When the gas-phase dissociation GaMe(NH2) → GaMe + NH2 is calculated with ωB97M-V//ωB97X-D3(BJ) (remark: not checked against measurements), the bond dissociation energy at 0 K is 2.05 eV. When the Ga–Cl bond in gas-phase GaCl is calculated with B2GP-PLYP-D3(BJ)//ωB97X-D3(BJ) (remark: not checked against measurements), the bond dissociation energy at 0 K is 4.74 eV. We ran B2GP-PLYP-D3(BJ)//ωB97X-D3(BJ) on cleavage of the SiH2–NSi2H6 bond in gas-phase SiH2(NSi2H6) (remark: not checked against measurements) and found that its bond dissociation energy at 0 K is 3.87 eV. We ran PBE0-D3(BJ)//ωB97X-D3(BJ) on the removal of one oxygen atom from an isolated HfOCl molecule to leave HfCl (remark: not checked against measurements) and found that its bond dissociation energy at 0 K is 7.53 eV. We ran r2SCAN-D4//ωB97X-D3(BJ) on the gas-phase dissociation Fe(CO)4(SMe2) → Fe(CO)4 + Me2S (remark: not checked against measurements; the double hybrid and the other functionals disagree; a ground state's spin is unsure) and found that its bond dissociation energy at 0 K is 1.43 eV. When cleavage of the W(NH3)–CO bond in gas-phase W(CO)(NH3) is calculated with B2GP-PLYP-D3(BJ)//ωB97X-D3(BJ) (remark: not checked against measurements), the bond dissociation energy at 0 K is 1.64 eV. We ran PBE0-D3(BJ)//ωB97X-D3(BJ) on the gas-phase dissociation RuI(CO)2 → RuI(CO) + CO (remark: not checked against measurements; a ground state's spin is unsure) and found that its bond dissociation energy at 0 K is 2.27 eV. When the removal of one fluorine atom from an isolated CF3CHF molecule to leave CF3CH (parent molecule: 1,2,2,2-tetrafluoroethyl radical) is calculated with B2GP-PLYP-D3(BJ)//ωB97X-D3(BJ) (remark: not checked against measurements), the bond dissociation energy at 0 K is 5.12 eV. When the gas-phase dissociation HfMe(NMe2) → Hf(NMe2) + CH3 is calculated with r2SCAN-D4//ωB97X-D3(BJ) (remark: not checked against measurements; the spin-orbit correction may lower a closed shell slightly too much), the bond dissociation energy at 0 K is 2.95 eV. We ran B2GP-PLYP-D3(BJ)//ωB97X-D3(BJ) on the gas-phase dissociation SiHF2Br → SiHFBr + F (remark: not checked against measurements) and found that its bond dissociation energy at 0 K is 6.70 eV. We ran CCSD(T)//ωB97X-D3(BJ) on the gas-phase dissociation HfF2(NMe2) → HfF2 + NMe2 (remark: not checked against measurements; the spin-orbit correction may lower a closed shell slightly too much) and found that its bond dissociation energy at 0 K is 3.82 eV. We ran r2SCAN-D4//ωB97X-D3(BJ) on the gas-phase dissociation CoI(CO) → Co(CO) + I (remark: not checked against measurements) and found that its bond dissociation energy at 0 K is 3.47 eV.